Compound, Symmetry, Case, Functional, Formation energy per atom [eV atom⁻¹], measured
Cu2AgPO4, "P-1, no. 2", -, r²SCAN+rVV10, -1.3, -
Sc5Cu3S4, "R-3m, no. 166", -, r2SCAN meta-GGA, -1.4, -
In3BiTe6, "P21/m, no. 11", -, r²SCAN+rVV10, -0.4, -
CoMo, "P4/mmm, no. 123", -, r2SCAN meta-GGA, 0.1, -
MoSn2O4, "P21/c, no. 14", -, r²SCAN+rVV10, -1.7, -
VAg3CaO4, "P-1, no. 2", without spin polarization, r²SCAN+U, -1.8, -
Mn2GeTaSe6, R-3m, -, r²SCAN+rVV10, -0.6, -
TiMoPt2, Pmmm, -, r2SCAN meta-GGA, -0.7, -
IrCo4WB2, "P21/m, no. 11", -, r2SCAN meta-GGA, -0.1, -
Hf2O6Te, "P21/c, no. 14", -, r²SCAN+rVV10, -2.9, -
W5RuCd, P4/nmm, -, r2SCAN meta-GGA, 0.0, -
Ga2CoMn3, "Cmmm, no. 65", -, r2SCAN meta-GGA, -0.2, -
SnCoNiS4, "P4122, no. 91", without spin polarization, r²SCAN+rVV10, -0.4, -
AuScO, P-1, -, r2SCAN meta-GGA, -2.3, -
WIn2CuO4, "P-1, no. 2", -, r2SCAN meta-GGA, -1.5, -
Na4CuNi2MnF12, Cc, -, r2SCAN meta-GGA, -2.6, -
iron(II) molybdate, "P2/c, no. 13", -, r²SCAN+U, -1.9, FeMoO4 (phase not stated): formation enthalpy -1075 kJ/mol (298 K)
Zr2AlNi2N5, "Amm2, no. 38", -, r2SCAN meta-GGA, -1.0, -
Ga3NbB2, "Pmm2, no. 25", -, r2SCAN meta-GGA, -0.3, -
CuGaCrO4, C2/c, -, r²SCAN+U, -1.8, -
CuP, "P-1, no. 2", without spin polarization, r²SCAN+rVV10, 0.0, -
TaSi, "C2/m, no. 12", -, r2SCAN meta-GGA, -0.4, -
Hg2Cu2SiSe5, "Cc, no. 9", -, r²SCAN+rVV10, -0.3, -
ScAuMgSiS4, "P1, no. 1", -, r²SCAN+rVV10, -1.3, -
Mn2ZrO4, P4122, -, r²SCAN+U, -2.7, -
SnCoSi2, "P-3, no. 147", -, r2SCAN meta-GGA, -0.2, -
NbAlInSe5, "P1, no. 1", -, r²SCAN+rVV10, -0.9, -
ZnGeN2H6S3, "R3, no. 146", -, HSE06 hybrid DFT, -0.5, -
K2RbI2, "P4/nmm, no. 129", -, rev-vdW-DF2, -1.2, -
In3LaO6, "P21/m, no. 11", -, r2SCAN meta-GGA, -2.3, -
VTiLa2O6, "C2/m, no. 12", -, HSE06 hybrid DFT, -3.3, -
ZnAlPO, P1, -, r²SCAN+rVV10, -1.5, -